[PET-OMat-S (machine-learned potential)] MnCu4In (F-43m): formation energy from the elements = 0.05 eV/atom
[DFT-PBEsol] V6Mo3ZnW2 (Immm): formation energy from the elements = -0.07 eV/atom
[DFT-PBEsol] WMoTiC3 (P-6): formation energy from the elements = -0.17 eV/atom
[optB86b-vdW] LuAlSi (No. 63): formation energy from the elements = -0.61 eV/atom